First-principles data

MS-B86bl gives Co15 Fe1 Ni4 in P4/mmm, tetragonal (remark: doubtful: it includes the strain energy of another functional's geometry) an energy of formation of -0.03 eV per atom. optPBE-vdW gives As1 In4 Sb3 in Pc, monoclinic (remark: doubtful: it includes the strain energy of another functional's geometry) an energy of formation of -0.11 eV per atom. MACE-MPA-0 (machine-learned potential) gives MoIrCo3Ni3 in P-4m2 an energy of formation of 0.04 eV per atom. r2SCAN meta-GGA predicts that RuNi2Al3 in P-3m1 has an energy of formation of -0.69 eV per atom.